Simulation summary

| Compound | Symmetry | Functional | Remark | Magnetic moment per atom [μB/atom] |
|---|---|---|---|---|
| Hf-Mn-Cu-Zn compound HfMnCu$_{3}$Zn | R3m | DFT (LDA) | not the ground state | 0.43 |